Computed values

According to TASK on r²SCAN geometries, InAlP2 in the P-4m2 structure with 6.25% substitution of Al by Zn (6.8×10²⁰ cm⁻³) (ordered alloy supercell, periodic charge-neutral doping, pristine r2SCAN lattice constants, SOC not included) (remark: not checked against measurements) has an undoped-host energy of the Γ–Z conduction valley 0.21 of the way from Γ toward Z, measured from the CBM of 0.113 eV, a doping-induced change in the separation from the CB minimum of the conduction valley at 0.21 along Γ→Z of -0.012 eV, an undoped-host energy of the conduction-band valley at R measured from the conduction band minimum of 0.117 eV and a Δ(ER − E_CBM) of the conduction valley at R on doping of -0.028 eV.
According to DFT (r2SCAN), InAlP2 in the P-4m2 structure with 3.12% substitution of In by Be (3.4×10²⁰ cm⁻³) (ordered alloy supercell, periodic charge-neutral doping, pristine r2SCAN lattice constants, SOC not included) (remark: not checked against measurements) has an undoped-host energy of the Γ–Z conduction valley 0.21 of the way from Γ toward Z, measured from the CBM of 0.133 eV, a doping-induced change in the separation from the CB minimum of the conduction valley at 0.21 along Γ→Z of -0.008 eV, an undoped-host energy of the conduction-band valley at R measured from the conduction band minimum of 0.264 eV and a Δ(ER − E_CBM) of the conduction valley at R on doping of -0.009 eV.